First-principles data

r2SCAN meta-GGA predicts that the Ge(Ga) defect (site 6 of 7) in InGa₇P₅As₃ (No. 8) (Ge doping level: 14.3%) (remark: doubtful) has a cell parameter a of 25.70 Å, a b of 4.027 Å and a c of 6.868 Å.
HISS predicts that the (10-10) surface of YPt2Sn (P63/mmc) (7.8 Å film) (remark: doubtful: it includes the strain energy of another functional's geometry) has a surface energy σ of 1.86 J/m2.
DFT (PBEsol) gives PdZnIn₄ (No. 123) a DOS near EF (about ±0.2 eV) of 0.355 states/eV per atom, a GH of 26.34 GPa, a modulus of elasticity (Hill average) of 69.58 GPa, an elastic tensor component C11 of 105.6 GPa, an elastic tensor component C12 of 52.08 GPa and an elastic tensor component C13 of 46.59 GPa.
DD-RSH-CAM predicts that CsRbI₂Cl₁₂ (No. 166) has a calculated E_gap of 4.04 eV.
MACE-MPA-0 (machine-learned potential) gives Zr₆SnGeSi₂ (No. 38) an average volume per atom of 19.9 Å^3/atom.
rev-vdW-DF2 predicts that the (110) surface of Hf4C3N (P4/mmm) (4.6 Å film) (remark: doubtful: it includes the strain energy of another functional's geometry) has a surface energy σ of 2.31 J/m2.
MN15 predicts that SrPbBaBN₃ (No. 139) has a calculated E_gap of 2.26 eV.
revTPSS predicts that the neutral v(Bi) defect in Ba₂CuBiO₆ (No. 139) (40-atom supercell) (remark: doubtful: the moment doesn't fit the electron count, so bands are partly filled on this k-mesh) has a total spin magnetic moment of the cell of 2.411 μB and a maximum atom-resolved spin moment of 0.318 μB.